| crystal | symmetry | system | theory | remark | surface energy σ [J m⁻²] | experimental value |
|---|---|---|---|---|---|---|
| tin phosphide (SnP) | P-3m1, no. 164 | (11-20) surface, 6.2 Å film | LDA | doubtful: it includes the strain energy of another functional's geometry | 0.57 | - |
| ordered Sn0.5Ge0.25Si0.25 (010) surface | Cm, no. 8 | 11.0 Å film | GGA-PBEsol | - | 0.59 | - |
| Ni (311) surface | Fm-3m, no. 225 | 11.4 Å film | MEAM (force field) | - | 2.02 | Ni (Fm-3m): mean surface energy 1.81 J/m² (solid at melting point) |
| calcium cadmium phosphide (CaCd2P2) | P-3m1, no. 164 | (11-20) surface, 4.3 Å film | GGA-PBE | - | 0.65 | - |
| monoclinic AlGaO3 (100) surface | - | 11.8 Å film | GGA-PBEsol | - | 0.56 | - |
| platinum nickel silicide (Pt3NiSi4) | P21/m, no. 11 | (010) surface, 3.5 Å film | r²SCAN | - | 1.31 | - |
| ordered NiGe0.5Si0.5 (110) surface | Pmm2, no. 25 | 9.0 Å film | GGA-PBEsol | - | 0.97 | - |
| gallium aluminum phosphide (GaAl2P3) | Imm2, no. 44 | (100) surface, 7.7 Å film | GGA-PBEsol | - | 0.95 | - |
| Ge2NbSi2Ti (110) surface | F222, no. 22 | 8.5 Å film | PET-OMAD-S (machine-learned potential) | - | 2.27 | - |
| SrCa | P4/mmm | (110) surface, 8.6 Å film | r2SCAN+D4 | doubtful: it includes the strain energy of another functional's geometry | 0.44 | - |
| Al2NP | P3m1 | (11-20) surface, 5.2 Å film | PET-OMAD-S+D3(BJ) (machine-learned potential) | - | 1.13 | - |
| AgCuAl2 intermetallic | R3m, no. 160 | (11-20) surface, 7.2 Å film | GGA-PBEsol | doubtful: it includes the strain energy of another functional's geometry | 1.36 | - |